Computed values

## amorphous InGaZnO4, O atom (bonded to 2 In, 1 Ga and 1 Zn; 2.71 Å from the defect) at an O vacancy holding one H (charge +1; as H on metal; the missing O was bonded to 1 In and 2 Zn; nearest metals Zn at 2.0 Å, In at 2.1 Å, Zn at 2.3 Å, Ga at 2.8 Å and Ga at 3.0 Å)
HSE06 on r2SCAN geometries results
remark: such values missed their lab check; a learned potential made the glass
¹⁷O NMR quadrupolar coupling parameter C_Q: 2.56 MHz